Computed values

At the r2SCAN level, the neutral V_Rh defect in tetragonal RhNi (I4_1/amd) (36-atom cell) shows a mean radial displacement of the defect's first coordination shell (positive outward) of -0.042 angstrom and a maximum displacement of a host atom from its unrelaxed position of 0.056 angstrom.
At the r2SCAN level, the neutral S_Sn defect in hexagonal Nb3SnS6 (P6_322) (40-atom cell) shows a mean radial displacement of the defect's first coordination shell (positive outward) of 0.102 angstrom and a maximum displacement of a host atom from its unrelaxed position of 0.363 angstrom.
According to PBEsol, the neutral Cu_Mg defect (next to 12 Cu, 1 In and 3 Mg) in monoclinic Mg3Cu8In (Cm) (36-atom cell) has a mean radial displacement of the defect's first coordination shell (positive outward) of -0.040 angstrom and a maximum displacement of a host atom from its unrelaxed position of 0.137 angstrom.
According to r2SCAN, a neutral Sn-on-Si antisite (site 5 of 5) in SnSi11 (C222) (24-atom cell) has a mean radial displacement of the defect's first coordination shell (positive outward) of 0.161 angstrom and a maximum displacement of a host atom from its unrelaxed position of 0.168 angstrom.
At the r²SCAN+rVV10 level, a neutral Pt vacancy in HfPtTe4 (P-3m1) (24-atom cell) shows a mean radial displacement of the defect's first coordination shell (positive outward) of -0.094 angstrom and a maximum displacement of a host atom from its unrelaxed position of 0.627 angstrom.
At the r2SCAN level, the neutral Ta_W defect (next to 8 W) in tetragonal TaW8 (I4/mmm) (27-atom cell) shows a mean radial displacement of the defect's first coordination shell (positive outward) of 0.018 angstrom and a maximum displacement of a host atom from its unrelaxed position of 0.019 angstrom.
According to HSE06, a neutral S-on-Se antisite in Zn3S2Se (I-4m2) (30-atom cell) has a mean radial displacement of the defect's first coordination shell (positive outward) of -0.085 angstrom and a maximum displacement of a host atom from its unrelaxed position of 0.085 angstrom.
According to r2SCAN, the neutral V_Br defect in cubic potassium hexabromoiridate (Fm-3m) (36-atom cell) has a mean radial displacement of the defect's first coordination shell (positive outward) of 0.053 angstrom and a maximum displacement of a host atom from its unrelaxed position of 0.183 angstrom.
According to r2SCAN, the neutral V_Au defect in rhombohedral PdAuBi6 (R-3) (32-atom cell) has a mean radial displacement of the defect's first coordination shell (positive outward) of -0.125 angstrom and a maximum displacement of a host atom from its unrelaxed position of 0.328 angstrom.
At the r2SCAN level, the neutral V_Ir defect (next to 11 Ir and 1 Pt) in tetragonal Ir8Pt (I4/mmm) (27-atom cell) shows a mean radial displacement of the defect's first coordination shell (positive outward) of -0.050 angstrom and a maximum displacement of a host atom from its unrelaxed position of 0.078 angstrom.
At the r2SCAN level, a neutral W-on-Ta antisite (next to 4 Mo, 4 Ta and 6 W) in Ta2W3Mo3 (Pmm2) (32-atom cell) shows a mean radial displacement of the defect's first coordination shell (positive outward) of -0.011 angstrom and a maximum displacement of a host atom from its unrelaxed position of 0.022 angstrom.
At the r2SCAN level, a neutral Ru-on-Si antisite in Ru5Si3 (P63/mcm) (32-atom cell) shows a mean radial displacement of the defect's first coordination shell (positive outward) of 0.178 angstrom and a maximum displacement of a host atom from its unrelaxed position of 1.197 angstrom.